| Crystal | System | Method | Remark | Energy of the heaped or upright form less the flat-lying form [eV] |
|---|---|---|---|---|
| 3-atom Bi cluster on Si(100)-(2×1):H with one H on each dimer atom | no reaction with the surface | GGA-PBEsol | the same calculation in r2SCAN+rVV10 missed its lab check; rests on an intact structure that is metastable against reacting with the surface | -0.07 |
| W_3 cluster on the clean AlN(10-10) surface | no reaction with the surface | r²SCAN+rVV10 | this method missed its lab check | 1.38 |
| 2-atom W nucleus on F-covered α-Al2O3(0001) with an areal density of 15.3 bridging F atoms per nm² | no reaction with the surface | HSE06+D3(BJ)//r²SCAN+rVV10 | the same calculation in r2SCAN+rVV10 missed its lab check; the flat form isn't level | 0.02 |
| Ir_2 cluster on the clean MgO(100) surface | no reaction with the surface | HSE06+D3(BJ)//r²SCAN+rVV10 | the same calculation in r2SCAN+rVV10 missed its lab check | 0.16 |
| a 3-atom Cu cluster on α-cristobalite SiO2(101) with 4.9 Cl per nm² | unreacted with the surface | rev-vdW-DF2 | the same calculation in r2SCAN+rVV10 missed its lab check; the flat form may be barely stable, or a saddle | -0.46 |
| Sb_6/ML-WSe2 (ML = monolayer) | no reaction with the surface | GGA-PBEsol | the same calculation in r2SCAN+rVV10 missed its lab check; the flat form isn't level | -1.87 |
| a 2-atom Rh cluster on bare TiC(100) | unreacted with the surface | r²SCAN+rVV10 | this method missed its lab check | 3.16 |
| Pt_6 cluster on the clean m-HfO2(-111) surface | no reaction with the surface | rev-vdW-DF2 | the same calculation in r2SCAN+rVV10 missed its lab check; rests on an intact structure that is metastable against reacting with the surface; the flat form isn't level | -0.36 |